ZrTiTa₂Sn₂Te₁₂ in #1 was studied in HISS, where its mean density of states in a window of roughly ±0.4 eV centred on E_F equals 0.295 states/eV per atom.
A neutral Nb monovacancy (V(Nb)) (site 3 of 5) in TaNb₅As₂P₄ in #8 (calculated in a cell of 36 atoms) was studied in r²SCAN, where its mean density of states in a window of roughly ±0.4 eV centred on E_F equals 0.394 states/eV per atom.
Within GGA-PBEsol, Sr2Ir2GaGe in P4mm is found to have a mean density of states in a window of roughly ±0.4 eV centred on E_F of 0.491 states/eV per atom.
Within SOGGA, a neutral interstitial Li atom (Liᵢ) in Ta₂Pt₂Se₅Te₃ in #156 (calculated in a cell of 36 atoms) is found to have a mean density of states in a window of roughly ±0.4 eV centred on E_F of 0.408 states/eV per atom.
Within GGA-PBEsol, Ba₄Sr₈Mg₃In in #107 is found to have a mean density of states in a window of roughly ±0.4 eV centred on E_F of 1.151 states/eV per atom, a shear modulus (VRH average) of 9.12 GPa, a VRH Young's modulus of 22.72 GPa, a maximum zone-centre phonon frequency ω_max of the modelled cell of 162.6 1/cm, a polycrystalline Poisson's ratio ν (Hill average) of 0.246 and a polycrystalline longitudinal elastic wave velocity v_l of 2.864 km/s.
Within BEEF-vdW, CaRu₂BGe₂ in #123 is found to have a mean density of states in a window of roughly ±0.4 eV centred on E_F of 0.376 states/eV per atom.
Within HSEsol, Rb3As2 in C2/c is found to have a mean density of states in a window of roughly ±0.4 eV centred on E_F of 0.729 states/eV per atom.
Within r²SCAN, Au substituting for Ag in Ag3Te in Pm-3m (1 in 24) is found to have a mean density of states in a window of roughly ±0.4 eV centred on E_F of 0.211 states/eV per atom.
Within GGA-PBEsol, BaInTeO₆ in #149 is found to have a mean density of states in a window of roughly ±0.4 eV centred on E_F of 0.736 states/eV per atom.
Ga₄AlAsSb₄ in #160 was studied in LDA, where its mean density of states in a window of roughly ±0.4 eV centred on E_F equals 0.054 states/eV per atom.
A neutral S monovacancy (V(S)) (site 2 of 3) in ZrSnS₃Te in #156 (calculated in a cell of 24 atoms) was studied in HSE12, where its mean density of states in a window of roughly ±0.4 eV centred on E_F equals 0.090 states/eV per atom.
Within MS-B86bl, Zr2CuSi4 in Cmcm is found to have a mean density of states in a window of roughly ±0.4 eV centred on E_F of 0.271 states/eV per atom.